Calculated properties

Q: What does r²SCAN+rVV10 give for Au2InAlTe4 (I-4)?
A: The zz component of the In electric-field-gradient tensor in its principal axis system is -1.41 ×10²¹ V/m², the asymmetry parameter of the electric field gradient at In is 0.00, the abs(C_Q) for In is 26.4 MHz, the highest-frequency In NQR line is 4.40 MHz, the zz component of the Al electric-field-gradient tensor in its principal axis system is 0.019 ×10²¹ V/m² and the asymmetry parameter of the electric field gradient at Al is 0.00.

Q: What does r²SCAN+rVV10 give for NaTlCd2Cl6 (C2/c)?
A: The zz component of the Na electric-field-gradient tensor in its principal axis system is -0.36 ×10²¹ V/m², the asymmetry parameter of the electric field gradient at Na is 0.06, the abs(C_Q) for Na is 0.903 MHz, the highest-frequency Na NQR line is 0.452 MHz, the zz component of the Tl electric-field-gradient tensor in its principal axis system is -5.91 ×10²¹ V/m² and the asymmetry parameter of the electric field gradient at Tl is 0.24.

Task: estimate the r2SCAN meta-GGA result for Ba2RhAg (P21/m).
Answer: zz component of the Rh electric-field-gradient tensor in its principal axis system 5.31 ×10²¹ V/m², asymmetry parameter of the electric field gradient at Rh 0.26, zz component of the Ag electric-field-gradient tensor in its principal axis system 10.1 ×10²¹ V/m² and asymmetry parameter of the electric field gradient at Ag 0.70

Q: What does r²SCAN+rVV10 give for InSiS3 (C2/m)?
A: The zz component of the In electric-field-gradient tensor in its principal axis system is -14.6 ×10²¹ V/m², the asymmetry parameter of the electric field gradient at In is 0.10, the abs(C_Q) for In is 272 MHz, the highest-frequency In NQR line is 45.4 MHz, the zz component of the Si electric-field-gradient tensor in its principal axis system is -0.83 ×10²¹ V/m² and the asymmetry parameter of the electric field gradient at Si is 0.17.

Q: What does r2SCAN meta-GGA give for YGa5Al (P4/mmm)?
A: The zz component of the Y electric-field-gradient tensor in its principal axis system is -2.05 ×10²¹ V/m², the asymmetry parameter of the electric field gradient at Y is 0.00 and the zz component of the Al electric-field-gradient tensor in its principal axis system is 0.00 ×10²¹ V/m².

Q: What does r²SCAN+rVV10 give for MnTiTe4 (P2/m)?
A: The zz component of the Mn electric-field-gradient tensor in its principal axis system is 1.49 ×10²¹ V/m², the asymmetry parameter of the electric field gradient at Mn is 0.45, the abs(C_Q) for Mn is 11.9 MHz, the highest-frequency Mn NQR line is 3.45 MHz, the zz component of the Ti electric-field-gradient tensor in its principal axis system is 1.95 ×10²¹ V/m² and the asymmetry parameter of the electric field gradient at Ti is 0.90.

Q: What does r2SCAN meta-GGA give for LaFe2SiP (I4mm)?
A: The zz component of the La electric-field-gradient tensor in its principal axis system is -6.67 ×10²¹ V/m², the asymmetry parameter of the electric field gradient at La is 0.05, the abs(C_Q) for La is 33.2 MHz, the highest-frequency La NQR line is 7.12 MHz, the zz component of the Fe electric-field-gradient tensor in its principal axis system is 0.59 ×10²¹ V/m² and the asymmetry parameter of the electric field gradient at Fe is 0.92.

Task: estimate the r²SCAN+rVV10 result for Cs4ZrO4 (P21/c).
Answer: zz component of the Zr electric-field-gradient tensor in its principal axis system -4.03 ×10²¹ V/m², asymmetry parameter of the electric field gradient at Zr 0.92, abs(C_Q) for Zr 17.2 MHz and highest-frequency Zr NQR line 4.60 MHz